Calculated properties

When the (1 0 0) MnVP surface (space group P4/nmm, no. 129) (8.7 Å film) is calculated with DFT-PBE (remark: doubtful), the work function is 4.3 eV.
When the (1 1 0) PtRu₂ surface (space group C2/m, no. 12) (10.4 Å film) is calculated with DFT-PBEsol, the surface energy σ is 3.2 J/m2.
We ran DFT (LDA) on the (1 1 1) Sn₂Au surface (space group Fm3̄m, no. 225) (7.7 Å film) (remark: doubtful: it includes the strain energy of another functional's geometry) and found that its surface energy σ is 0.5 J/m2.
We ran rev-vdW-DF2 on VHfSe₄ (space group C2/m, no. 12) and found that its average DOS within approximately ±0.2 eV of the Fermi level is 0.514 states/eV per atom, its electron spin polarization in an energy window around EF is 72.80 % and its maximum local spin moment is 1.193 μ_B.
We ran MACE-MPA-0 (machine-learned potential) on Nb₂LiNaO₆ (space group R3, no. 146) and found that its mean atomic volume is 12 Å³/atom.
When the point defect As(Se) in TaWS₃Se (space group P3m1, no. 156) (1 in 4) is calculated with DFT (LDA) (remark: doubtful), the average DOS within approximately ±0.4 eV of the Fermi level is 0.492 states/eV per atom.
When the point defect Al(Si) (site 2 of 2) in y-yttrium pyrosilicate (1 in 8) is calculated with DFT-PBEsol (remark: doubtful), the total spin magnetic moment of the cell is 1 μ_B.
We ran DFT-PBEsol on the point defect Si(As) in AlIn₂P₂As (space group P3m1, no. 156) (1 in 4) and found that its energy of substitution is 1.3 eV.
We ran MACE-MPA-0 (machine-learned potential) on the (1 0 0) CoRuGeSi surface (space group P2₁, no. 4) (13.9 Å film) and found that its surface energy σ is 1.8 J/m2.
When the neutral point defect S(Se) in a sheet of GeSSe (36-atom cell, from the pure elements) is calculated with DFT-PBE, the E_form is -0.2 eV.
When GaIn₅Sb₅As (space group Cm, no. 8) is calculated with AM05, the energy of mixing ΔE_mix (reference states: In₅GaAs₆ and In₅GaSb₆, both in space group Cm) is 19.51 meV per atom.
When Hg₂AsI (space group R3m, no. 160) is calculated with WC, the average DOS within approximately ±0.2 eV of the Fermi level is 0.086 states/eV per atom.
We ran optB86b-vdW on a thin (001)-oriented layer of NbTa₂Ge₆ (about 14 Å thick ({0001} on the underlying hexagonal axes)) and found that its average DOS within approximately ±0.2 eV of the Fermi level is 0.656 states/eV per atom.
When the point defect Nb(Zr) in ZrHfS₄ (space group P3̄m1, no. 164) (1 in 9) is calculated with PBE+D3(BJ), the a-axis lattice constant is 3.606 angstrom, the length of lattice vector c is 11.48 angstrom, the mean dopant-site bond length (CN = 6) is 2.484 angstrom and the relative change in mean atomic volume is -1.043 %.
We ran MACE-MPA-0 (machine-learned potential) on the (010) surface of SnGeSb2Te5 (space group Cm) (9.2 Å film) and found that its surface energy σ is 0.2 J/m2.
We ran DFT (LDA) on the (112̄0) NiCo₂Si₆ surface (space group P3̄m1, no. 164) (7.5 Å film) (remark: doubtful: it includes the strain energy of another functional's geometry) and found that its surface energy σ is 2.1 J/m2.